Crystal, Symmetry, Case, Functional, Result
Sr2AuSb, Fm-3m, -, HSE06, calculated direct band gap 0.98 eV
PtZnAl3, P3m1, -, PBE, mass density 6.82 g/cm³; decomposition energy (negative if stable) 129 meV per atom; cohesive energy per atom 3.80 eV per atom; DOS at the Fermi level 0.30 per eV per atom
Eu3O4Br, Cmcm, -, PBE, max. atomic moment 6.15 μB; spontaneous magnetization 1.52 T; magnitude of the spin polarization at the Fermi level 100 %; energy by which FM order is favored over the best competing order 43 meV per magnetic atom
potassium triniobate (KNb3O8), Cmcm, compare: mixture, LDA against the same mixture, E(compound) − E(competing-phase mixture) in DFT-LDA 28 meV per atom